Simulation summary

crystal	case	method	remark	result
InGaZnO4 quenched into the amorphous state at 270 K ps⁻¹	O atom (neighbours Ga at 1.84 Å (which has 4 O), Ga at 1.86 Å (4 O), Zn at 2.06 Å (4 O); 3.56 Å from the defect) at an O vacancy holding one H (charge -1; as H on metal; the missing O was bonded to 2 In, 1 Ga and 1 Zn; nearest metals Ga at 1.8 Å, Zn at 1.9 Å, In at 2.3 Å, In at 3.5 Å and In at 3.6 Å)	r2SCAN meta-GGA	such values missed their lab check; a learned potential made the glass; metals trap two of the electrons, and in HSE06 such forms are almost never as stable as charge +1; includes a lasting rearrangement of the glass	nuclear quadrupole coupling constant C_Q of ¹⁷O 4.20 MHz; η_Q 0.57
amorphous In-Ga-Zn-O (In:Ga:Zn = 3:1:1)	O atom (bonded to 2 In and 1 Ga; 2.79 Å from the defect) at an O vacancy holding one H (charge +1; as H on metal; the missing O was bonded to 3 In and 1 Ga; nearest metals Ga at 2.0 Å, In at 2.3 Å, In at 2.4 Å, In at 2.5 Å and In at 2.9 Å)	HSE06 on r²SCAN geometries	such values missed their lab check; a learned potential made the glass	nuclear quadrupole coupling constant C_Q of ¹⁷O 4.60 MHz
amorphous In-Ga-Zn-O (In:Ga:Zn = 1:2:1)	O atom (bonded to 1 In and 2 Ga; 2.95 Å from the defect) at an O vacancy holding one H (charge -1; as H on metal; the missing O was bonded to 3 In and 1 Ga; nearest metals Ga at 2.3 Å, In at 2.3 Å, In at 2.4 Å, In at 2.5 Å and Zn at 3.1 Å)	HSE06 on r²SCAN geometries	such values missed their lab check; a learned potential made the glass; it may ionize in a larger cell; metals trap two of the electrons, and in HSE06 such forms are almost never as stable as charge +1; includes a lasting rearrangement of the glass	nuclear quadrupole coupling constant C_Q of ¹⁷O 5.28 MHz
amorphous In-Ga-Zn-O (In:Ga:Zn = 3:2:1)	O atom (bonded to 2 In and 1 Ga at 1.83 to 2.11 Å), quenched sample no. 1, free of defects	r²SCAN with semicore states	such values missed their lab check; a learned potential made the glass; the sign means little, as η is near 1	nuclear quadrupole coupling constant C_Q of ¹⁷O -4.28 MHz
amorphous In-Ga-Zn-O (In:Ga:Zn = 10:1:1)	O atom (of a hydroxyl; neighbours Zn at 2.13 Å (which has 5 O), In at 2.20 Å (6 O), In at 2.28 Å (5 O); H at 1.003 Å; 1.0 Å from the defect) at interstitial H (charge +1; as a hydroxyl; nearest metals Zn at 2.4 Å, In at 2.6 Å, Ga at 2.6 Å, In at 2.7 Å and In at 2.8 Å)	LAK on r²SCAN geometries	such values missed their lab check; a learned potential made the glass	nuclear quadrupole coupling constant C_Q of ¹⁷O -3.99 MHz; η_Q 0.56
amorphous In-Ga-Zn-O (In:Ga:Zn = 1:3:6)	O atom (bonded to 1 In, 1 Ga and 2 Zn; 3.13 Å from the defect) at an O vacancy (charge +2; the missing O was bonded to 1 In, 1 Ga and 1 Zn; nearest metals Ga at 2.3 Å, Zn at 2.4 Å, In at 2.5 Å, Ga at 2.7 Å and Zn at 3.2 Å)	LAK on r²SCAN geometries	such values missed their lab check; a learned potential made the glass	nuclear quadrupole coupling constant C_Q of ¹⁷O -3.43 MHz
amorphous In-Ga-Zn-O (In:Ga:Zn = 5:1:3)	O atom (bonded to 4 In; 2.93 Å from the defect) at an O vacancy holding one H (charge +1; as H on metal; the missing O was bonded to 3 In and 1 Zn; nearest metals In at 2.0 Å, In at 2.2 Å, Zn at 2.2 Å, In at 2.7 Å and In at 3.5 Å)	LAK on r²SCAN geometries	such values missed their lab check; a learned potential made the glass	nuclear quadrupole coupling constant C_Q of ¹⁷O 2.96 MHz
amorphous In-Ga-Zn-O (In:Ga:Zn = 2:1:1)	O atom (bonded to 1 In and 2 Zn; 2.75 Å from the defect) at interstitial H (charge -1; as H on metal; nearest metals In at 1.8 Å, Zn at 2.0 Å, In at 2.8 Å, In at 2.9 Å and Ga at 2.9 Å)	r2SCAN meta-GGA	such values missed their lab check; a learned potential made the glass; usually not the lowest form at this charge	nuclear quadrupole coupling constant C_Q of ¹⁷O 3.01 MHz; η_Q 0.73
non-crystalline In-Zn oxide of metal composition In:Zn = 1:3	O atom (bonded to 1 In and 4 Zn; 3.11 Å from the defect) at an O vacancy holding one H (charge -1; as H on metal; the missing O was bonded to 1 In and 3 Zn; nearest metals Zn at 1.5 Å, Zn at 1.7 Å, Zn at 1.8 Å, Zn at 2.6 Å and Zn at 2.9 Å)	r2SCAN meta-GGA	such values missed their lab check; a learned potential made the glass; metals trap two of the electrons, and in HSE06 such forms are almost never as stable as charge +1	nuclear quadrupole coupling constant C_Q of ¹⁷O 2.10 MHz; η_Q 0.62
non-crystalline In-Zn oxide of metal composition In:Zn = 1:2	O atom (bonded to 1 In and 2 Zn; 2.83 Å from the defect) at interstitial H (charge -1; as a hydroxyl; nearest metals Zn at 2.4 Å, In at 2.4 Å, In at 2.8 Å, Zn at 3.0 Å and In at 3.0 Å)	r2SCAN meta-GGA	such values missed their lab check; a learned potential made the glass; it may ionize in a larger cell; metals trap two of the electrons, and in HSE06 such forms are almost never as stable as charge +1	nuclear quadrupole coupling constant C_Q of ¹⁷O 5.11 MHz; η_Q 0.27
amorphous In-Ga-Zn-O (In:Ga:Zn = 1:3:2)	O atom (bonded to 1 In, 1 Ga and 2 Zn; to 1 In, 1 Ga and 1 Zn without the defect; 3.06 Å from the defect) at an O vacancy holding one H (charge -1; as H on metal; the missing O was bonded to 1 In and 2 Ga; nearest metals Ga at 1.5 Å, Ga at 1.7 Å, In at 2.7 Å, Zn at 3.1 Å and In at 3.5 Å)	LAK on r²SCAN geometries	such values missed their lab check; a learned potential made the glass; metals trap two of the electrons, and in HSE06 such forms are almost never as stable as charge +1	nuclear quadrupole coupling constant C_Q of ¹⁷O -2.71 MHz
non-crystalline In-Ga oxide of metal composition In:Ga = 1:1	O atom (bonded to 3 Ga; 3.28 Å from the defect) at interstitial H (charge -1; as a hydroxyl; nearest metals In at 2.4 Å, Ga at 2.5 Å, In at 2.5 Å, In at 2.7 Å and Ga at 3.0 Å)	r2SCAN meta-GGA	such values missed their lab check; a learned potential made the glass; metals trap two of the electrons, and in HSE06 such forms are almost never as stable as charge +1; includes a lasting rearrangement of the glass	nuclear quadrupole coupling constant C_Q of ¹⁷O 5.44 MHz; η_Q 0.12
amorphous In2O3	O atom (bonded to 4 In; 2.79 Å from the defect) at an O vacancy holding two H (charge 0; as two H on metals; the missing O was bonded to 4 In; nearest metals In at 2.1 Å, In at 2.4 Å, In at 2.7 Å, In at 2.8 Å and In at 3.5 Å)	HSE06 on r²SCAN geometries	such values missed their lab check; a learned potential made the glass; includes a lasting rearrangement of the glass; the sign means little, as η is near 1	nuclear quadrupole coupling constant C_Q of ¹⁷O 2.95 MHz
non-crystalline Ga-Zn oxide of metal composition Ga:Zn = 5:1	O atom (bonded to 3 Ga; 3.01 Å from the defect) at an O vacancy (charge 0; the missing O was bonded to 3 Ga; nearest metals Ga at 1.5 Å, Ga at 1.9 Å, Ga at 2.5 Å, Ga at 3.1 Å and Ga at 3.5 Å)	LAK on r²SCAN geometries	such values missed their lab check; a learned potential made the glass	nuclear quadrupole coupling constant C_Q of ¹⁷O 5.35 MHz
amorphous In-Ga-Zn oxide (In:Ga:Zn = 2:3:1)	O atom (bonded to 1 In and 2 Ga; 3.45 Å from the defect) at an O vacancy (charge +2; the missing O was bonded to 1 In, 1 Ga and 1 Zn; nearest metals In at 2.8 Å, Zn at 2.9 Å, Ga at 3.1 Å, In at 3.3 Å and Ga at 3.5 Å)	r2SCAN meta-GGA	such values missed their lab check; a learned potential made the glass; includes a lasting rearrangement of the glass	nuclear quadrupole coupling constant C_Q of ¹⁷O 5.77 MHz; η_Q 0.21
amorphous Ga2O3	O atom (bonded to 3 Ga; 3.36 Å from the defect) at interstitial H (charge -1; as a hydroxyl; nearest metals Ga at 2.3 Å, Ga at 2.5 Å, Ga at 2.6 Å, Ga at 2.9 Å and Ga at 3.2 Å)	LAK on r²SCAN geometries	such values missed their lab check; a learned potential made the glass; metals trap two of the electrons, and in HSE06 such forms are almost never as stable as charge +1; includes a lasting rearrangement of the glass	nuclear quadrupole coupling constant C_Q of ¹⁷O 5.49 MHz